OH-covered amorphous HfO₂ (6.7 nm⁻²), etch step *Hf + *OH + HF(g) → *Hf-F + H2O(g) (HF turning OH into H2O), periodic surface cell, 1.19 nm² in area by r2SCAN+rVV10 (remark: one patch of a glass that a learned potential made; other bonds change too) → equilibrium length of the newly formed Hf-F bond in the optimized product structure 1.97 Å